Calculated properties

Compound	System	Method	Remark	Result
Ge on one Si site 5.4 Å below the Si-terminated C49-TiSi2(021) surface	lattice parameters a < c < b	r2SCAN+rVV10 on rescaled rev-vdW-DF2 geometries	the same calculation in rev-vdW-DF2 missed its lab check on pure metals; the real surface would probably be partly covered by its own adatoms	Ge_Si defect formation energy with chemical potentials from solid Ge and solid Si 0.26 eV
Ir_Si in δ-Ni2Si(100) (Ni termination, depth 0.6 Å)	cell edges b₀ < a₀ < c₀	rev-vdW-DF2	this method missed its lab check on pure metals; the clean slab may be magnetic	Ir_Si defect formation energy with chemical potentials from solid Ir and solid Si 2.38 eV
single Pd-for-Mo substitution 4.6 Å deep in the Mo/Si-terminated (110) slab of tetragonal MoSi2	-	r2SCAN+rVV10 on rescaled rev-vdW-DF2 geometries	the same calculation in rev-vdW-DF2 missed its lab check on pure metals	Pd_Mo defect formation energy with chemical potentials from solid Pd and solid Mo 2.36 eV
I in place of one Si atom 3.4 Å below the Si/Ti-terminated TiSi(210) surface	axes b < c < a	RPBE on rescaled rev-vdW-DF2 geometries	the same calculation in rev-vdW-DF2 missed its lab check on pure metals	reaction energy for substituting I for Si, consuming HI(g) and yielding ½ H2(g) and Si(s) 4.45 eV; E_seg (vs. equivalent site 5.0 Å deep, negative when this site is preferred) 0.04 eV